Ni3Zn2Sn2 [C2/m, monoclinic], (001) face, 9.4 Å thick layer by DFT (PBEsol) -> work function 4.37 eV
TiSnS2Te2 [P3m1, trigonal], point defect Sb_Sn, 1 of 4 replaced by r²SCAN+D3(BJ) -> density of states within about 0.4 eV of the Fermi level 0.400 states/eV per atom